tetragonal intermetallic La3Ga2 (space group #139), +3% (001) biaxial strain by DFT (r2SCAN) (remark: doubtful) → total energy per atom referenced to zero strain 7.406 meV atom⁻¹
hexagonal YAl2 (yttrium dialuminide) (space group #191), -1% (0001) biaxial strain by MACE-MPA-0 (machine-learned potential) → total energy per atom referenced to zero strain 2.193 meV atom⁻¹, average in-plane stress (tensile positive) -1.705 GPa
Pb3SnSeTe3 (space group P4/mmm), +3% biaxial strain in the (001) plane, other dimensions held by DFT (LDA) → total energy per atom referenced to zero strain 23.62 meV atom⁻¹, average in-plane stress (tensile positive) 3.749 GPa
SrLaAuSTe2 (space group Cmcm), +1.6% biaxial strain in the (001) plane, other dimensions held by DFT (r2SCAN) → total energy per atom referenced to zero strain 4.764 meV atom⁻¹, average in-plane stress (tensile positive) 1.552 GPa
tetragonal ordered Hf0.75Zr0.25O2 (space group #115), -2.25% (100) biaxial strain by TM → total energy per atom referenced to zero strain 11.94 meV atom⁻¹, average in-plane stress (tensile positive) -7.699 GPa
monoclinic Sc4Se3STe2 (space group #5), -1% (010) biaxial strain by DFT (PBEsol) → total energy per atom referenced to zero strain 2.041 meV atom⁻¹, average in-plane stress (tensile positive) -1.310 GPa
As2Se3 (space group C2/m), -1% uniaxial strain along [010] by MACE-MPA-0+D3(BJ) (machine-learned potential) → total energy per atom referenced to zero strain 0.469 meV atom⁻¹, uniaxial stress σ (positive in tension) -0.618 GPa
tetragonal indium gallium aluminum phosphide (In2GaAl2P5) (space group #119), +1.5% [110]/[001] shear strain by DFT (PBEsol) → total energy per atom referenced to zero strain 0.817 meV atom⁻¹, shear stress 0.784 GPa
trigonal sodium calcium lanthanum bromide (NaCaLaBr6) (space group #143), -0.75% (11-20) biaxial strain by PET-OMat-S (machine-learned potential) → total energy per atom referenced to zero strain 0.440 meV atom⁻¹, average in-plane stress (tensile positive) -0.330 GPa
trigonal ZrSn2S3Se3 (space group #156), -1% (0001) biaxial strain by DFT (LDA) → total energy per atom referenced to zero strain 2.210 meV atom⁻¹, average in-plane stress (tensile positive) -1.518 GPa
BeTe (space group F-43m), -0.75% uniaxial strain along [001] by GFN1-xTB (tight binding) → total energy per atom referenced to zero strain 0.395 meV atom⁻¹, uniaxial stress σ (positive in tension) -0.795 GPa
rocksalt titanium carbide, uniaxial strain ∥ [111]: +2%, transverse dimensions constant by MEAM (force field) → total energy per atom referenced to zero strain 5.396 meV atom⁻¹, uniaxial stress σ (positive in tension) 7.871 GPa
rhombohedral cesium potassium indium chloride (CsK2InCl6) (space group #146), -1% (0001) biaxial strain by DFT (PBEsol) → total energy per atom referenced to zero strain 0.513 meV atom⁻¹, average in-plane stress (tensile positive) -0.243 GPa
monoclinic Ba2MgCdZn2Se6 (space group #12), -0.8% (010) biaxial strain by DFT (PBEsol) → total energy per atom referenced to zero strain 0.656 meV atom⁻¹, average in-plane stress (tensile positive) -0.528 GPa
L10 AuCu (space group #123), uniaxially strained by +1% along [100] by PET-OMAD-S (machine-learned potential) → total energy per atom referenced to zero strain 0.336 meV atom⁻¹, uniaxial stress σ (positive in tension) 0.708 GPa
GaAs (gallium arsenide), uniaxially strained by +1.2% along [111] by GFN1-xTB (tight binding) → total energy per atom referenced to zero strain 0.959 meV atom⁻¹, uniaxial stress σ (positive in tension) 1.071 GPa